Compound  Symmetry  System  Functional  Remark  Surface energy [J/m²]  experimental value
SiO2  Pna21  (100) surface, 10.2 Å film  rigid-ion Morse (force field)  doubtful  1.85  SiO2 (phase not stated): mean surface energy = 0.307 J/m² (silica)